First-principles data

formula	space group	case	theory	remark	result
MgZn2S2Se	Imm2	on the lattice of CdZn2S2Se	DFT-PBEsol	-	hole mass (harmonic mean over directions) 0.415 m_e
ordered YSc1.5Ga0.5N3	Cm	-	DFT-PBE	-	hole mass (harmonic mean over directions) 0.508 m_e
CsBa2PI2	P-6m2	applied [0001]–[11-20] shear of +1.12%	optB86b-vdW	-	hole mass (harmonic mean over directions) 2.210 m_e
GeSi2N4	Pm	ε = -3% along [001], all other strain components zero	GFN1-xTB (tight binding)	-	hole mass (harmonic mean over directions) 1.888 m_e; energy relative to the unstrained cell 9.233 meV/atom; uniaxial stress, positive in tension -8.401 GPa
BaPbSn2O6	P4/mmm	+0.5% uniaxial strain along [001]	WC	doubtful	hole mass (harmonic mean over directions) 1.504 m_e
MgZnO2	P-3m1	-1.2% uniaxial strain along [11-20]	r2SCAN+D3(BJ)-ATM	-	hole mass (harmonic mean over directions) 1.296 m_e; energy relative to the unstrained cell 1.195 meV/atom; uniaxial stress, positive in tension -3.405 GPa
Sc5InN6	P2/m	-1% uniaxial strain parallel to [010]	DFT-r2SCAN	-	hole mass (harmonic mean over directions) 0.442 m_e; energy relative to the unstrained cell 1.430 meV/atom; uniaxial stress, positive in tension -3.983 GPa
ordered K0.5Cs0.5Cl0.5I0.5	P4/mmm	-	DFT-PBEsol	doubtful	hole mass (harmonic mean over directions) 0.979 m_e
ordered Ga0.75Al0.25P0.5Sb0.5	Pmm2	-	AM05	doubtful: the gap is so narrow that the bands may be inverted	hole mass (harmonic mean over directions) 0.110 m_e
BaAg2SnS4	I222	ε_biax = +1% in the (001) plane, all other strains zero	DFT-PBEsol	doubtful: the gap is so narrow that the bands may be inverted	hole mass (harmonic mean over directions) 0.399 m_e
InGa2N3	P3m1	(0001) biaxial strain, ε = +3%	DFT-PBEsol	-	hole mass (harmonic mean over directions) 0.277 m_e; energy relative to the unstrained cell 21.80 meV/atom; mean in-plane stress, positive in tension 8.861 GPa
ZnSnS3	P3m1	started as P3m1	PBE+D3(BJ)	-	hole mass (harmonic mean over directions) 0.407 m_e; shear modulus (Hill average) 17.86 GPa; Young's modulus (Hill average) 44.19 GPa; elastic constant C11 101.2 GPa; elastic constant C12 20.71 GPa
LaTaO4	Pmn21	-	DFT-PBE	doubtful	hole mass (harmonic mean over directions) 2.543 m_e
phenacite-type Ge3N4	-	-	DFT-r2SCAN	doubtful	hole mass (harmonic mean over directions) 6.401 m_e
ordered Mg0.2Zn0.8O	I-4m2	(110) biaxial strain, ε = +1%	WC	-	hole mass (harmonic mean over directions) 0.595 m_e
ordered W0.5Mo0.5SSe	Cm	(100) biaxial strain, ε = -0.75%	GFN1-xTB (tight binding)	doubtful: it relaxed to a cell whose proportions differ from the given one's by over 8%	hole mass (harmonic mean over directions) 0.928 m_e; energy relative to the unstrained cell 1.226 meV/atom; mean in-plane stress, positive in tension -1.487 GPa
GeBi2Te4	R-3m	-	rev-vdW-DF2	-	hole mass (harmonic mean over directions) 0.091 m_e
ordered Sn0.5Ge0.5S0.5Se0.5	Pm	(001) biaxial strain, ε = +1.5%	r2SCAN+rVV10	-	hole mass (harmonic mean over directions) 0.588 m_e; energy relative to the unstrained cell 2.872 meV/atom; mean in-plane stress, positive in tension 1.201 GPa
ordered Na0.5Li0.5Se	P63/mmc	-	DFT-r2SCAN	doubtful	hole mass (harmonic mean over directions) 0.773 m_e
trigonal K2GeF6	-	ε = +1.5% along [0001], all other strain components zero	DFT (LDA)	doubtful	hole mass (harmonic mean over directions) 4.918 m_e
Pb2ZrTiO6	I4mm	-	vdW-DF-cx	-	hole mass (harmonic mean over directions) 0.491 m_e
KBiCl4	-	2D form	RPBE+D3	-	hole mass (harmonic mean over directions) 4.716 m_e
ScGa2AlO6	R3	+3.6% shear strain between [11-20] and [1-100]	GLLB-SC	-	hole mass (harmonic mean over directions) 2.243 m_e
Sr2NF	R-3m	-	DFT-PBE	doubtful	hole mass (harmonic mean over directions) 2.791 m_e
Pb3SeO6	P21/m	-	r2SCAN+rVV10	doubtful	hole mass (harmonic mean over directions) 2.853 m_e
MoSeS	P-3m1	-	rev-vdW-DF2	-	hole mass (harmonic mean over directions) 0.842 m_e
Cs2NiF6	Fm-3m	-	DFT-r2SCAN	-	hole mass (harmonic mean over directions) 5.143 m_e
KBaTiNbO6	F-43m	-	WC	doubtful	hole mass (harmonic mean over directions) 1.332 m_e
spinel Si3N4	-	-	DFT-PBE	doubtful	hole mass (harmonic mean over directions) 0.772 m_e
ordered PbGeSe1.5Te0.5	Pm	-	rev-vdW-DF2	doubtful: the gap is so narrow that the bands may be inverted	hole mass (harmonic mean over directions) 0.254 m_e
cubic Cs3Sb	-	-1% uniaxial strain parallel to [110]	DFT-PBE	doubtful	hole mass (harmonic mean over directions) 0.745 m_e
SnSi5C6	P3m1	-	revPBE	-	hole mass (harmonic mean over directions) 0.614 m_e